Simulation summary

Calculations on the dissociation of adsorbed IrCl into adsorbed Ir and Cl on Ir(111) with 3.9 preadsorbed N atoms per nm² (surface cell area 1.03 nm²) with rev-vdW-DF2 yield a length of the breaking Ir-Cl bond in the transition state of 3.94 Å, a modulus of the imaginary harmonic frequency of the transition structure on a rigid slab of 63 cm^-1, a Q_ads^TS (Bader, net) of -0.38 e and an E_ZPE(TS) − E_ZPE(IS) of -0.02 eV.